Compound & Case & Theory & Remark & E(q) − [E(q+1) + E(q−1)]/2 (positive means charge state q is never stable) [eV] \\
\hline
amorphous-phase Ga$_{2}$O$_{3}$ & O vacancy (charge +1; the missing O was bonded to 3 Ga; nearest metals Ga at 1.7 Å, Ga at 2.0 Å, Ga at 2.3 Å, Ga at 3.3 Å and Ga at 3.3 Å) & hybrid DFT (HSE06) & not checked against measurements; a learned potential made the glass & 1.19 \\